First-principles data

r²SCAN+rVV10 predicts that rhombohedral Sr2IrGa in R3m has a calculated energy gap including spin-orbit interaction of 0.00 eV.

r2SCAN predicts that monoclinic Sc4Hf3Zr in C2/m has an average Bader volume per Sc atom of 14.9 Å3, an average Bader volume per Hf atom of 32.5 Å3 and an average Bader volume per Zr atom of 28.5 Å3.

r²SCAN+rVV10 gives orthorhombic Mg6SnBi2 in Immm an average Bader volume per Mg atom of 10.2 Å3, an average Bader volume per Sn atom of 63.4 Å3 and an average Bader volume per Bi atom of 62.3 Å3.

r2SCAN gives trigonal K2Sn(AsO4)2 in P-3 a formation energy of -1.74 eV per atom.

r²SCAN+rVV10 predicts that triclinic AuP10 in P-1 has an electron effective mass parallel to the layers of 0.73 m₀, an electron density-of-states effective mass of 1.9 m₀, an effective conduction band density of states (300 K) of 6.8e+19 cm^-3, a ΔE to next CB of 0.03 eV, a valence-band hole effective mass of 1.4 m₀ and a hole effective mass parallel to the layers of 1.3 m₀.

r2SCAN predicts that trigonal Ba3Mg2Au4Ga2 in P-3m1 has a D(E_F) with spin-orbit interaction of 0.55 per eV per atom.

r2SCAN gives AuGeP in C2 an average Bader volume per Au atom of 23.7 Å3, an average Bader volume per Ge atom of 17.8 Å3 and an average Bader volume per P atom of 18.5 Å3.

r2SCAN gives Cs2LiVO4 in Cmc21 an occupation n_5p per Cs atom of 5.9, a centre of gravity of the occupied Cs 5p states with respect to the top of the valence band of -6.56 eV, an occupation n_3d per V atom of 3.0, a centre of gravity of the occupied V 3d states with respect to the top of the valence band of -2.44 eV, an occupation n_2p per O atom of 5.0 and a centre of gravity of the occupied O 2p states with respect to the top of the valence band of -1.39 eV.

r²SCAN+rVV10 predicts that monoclinic NaUI4 in C2/m has a hole effective mass parallel to the layers of 4.6 m₀, a DOS effective mass m*_DOS (holes) of 7.6 m₀, a valence band effective density of states N_v at room temperature of 5.2e+20 cm^-3, a splitting between the top valence band and the next same-spin band of 0.00 eV and a depth of the opposite-spin valence-band top below the VBM of 1.94 eV.

r2SCAN gives triclinic Sr16Cu8O16(BO3)(CO3)7 in P1 a net magnetization of 0.002 T and a spin polarization at E_F of -3 %.

r²SCAN+rVV10 shifted to the HSE06 gap gives triclinic LiPuH2Cl8 in P-1 a n (λ = 589 nm, E at 33° to a) of 1.93, a refractive index at 589 nm in a direction 37° from the b axis of 1.97 and a refractive index n for 589 nm light polarised at 17° to the c axis of 2.01.

r2SCAN gives CaRuSn2 in Cmcm an average imaginary part of the interband relative permittivity (800–2500 nm) of 24.

r2SCAN predicts that hexagonal SrLaPt8B2 in P6/mmm has a CIE 1976 lightness of 80, a CIE 1976 a* coordinate of 3, a CIELAB yellow-blue coordinate b* of 4 and a C* of 5.

r²SCAN+U+rVV10 predicts that chalconatronite (Na2Cu(CO3)2·3H2O) has a mean Cu spin moment together with the spin it induces in its surroundings of 1 Bohr magnetons.

r2SCAN gives Na2Cu2TeO6 in C2/m a conduction-band effective mass along b of 12 m₀ and an electron mass 2° off the a-axis of 27 m₀.

r2SCAN predicts that tetragonal Mg5ZnGa in P4/mmm has a real part of the dielectric function at 633 nm of -27 and an ε_2 at 633 nm of 19.